Simulation summary

[r2SCAN+rVV10] Al2O3(1-102) (α phase) with a hydroxylated surface of 4.1 terminal and 4.1 bridging OH per square nanometre, etch step *Al + *OH + HCl(g) → *Al-Cl + H2O(g) (HCl turning OH into H2O), 1.22 nm² cell: length of the new Al-Cl bond in the product = 2.24 Å